Simulation summary

crystal & space group & functional & result \\
\hline
(110) cubic chromium nickel carbide Cr$_{3}$Ni$_{3}$C surface & Fd$\bar{3}$m & r2SCAN & surface energy per unit area 2.40 J/m2 \\
cubic sodium barium iodide Na$_{6}$BaI$_{8}$ & Fm$\bar{3}$m & diffusion Monte Carlo on cohesion (with LDA's fixed nodes, against r2SCAN) & ΔE$_{coh}$ (DMC − DFT) 0.12 eV atom⁻¹ \\
monoclinic hafnium nickel arsenide HfNi$_{4}$As$_{4}$ & Pm & r2SCAN+rVV10 & mean atomic volume 14.6 Å^3/atom \\
tetragonal neptunium palladium antimonide NpPd$_{2}$Sb & P4/mmm & r2SCAN+rVV10 & mean atomic volume 20.4 Å^3/atom \\